First-principles data

## Cs3RbTl2Cl10 (space group Pmm2, #25)
PET-MAD-S 1.6 (machine-learned potential) results
remark: doubtful: the cell and its end members may not have kept one structure
excess enthalpy over a mechanical mixture of I4mm Cs2TlCl5 and I4mm Rb2TlCl5: 0.946 meV per atom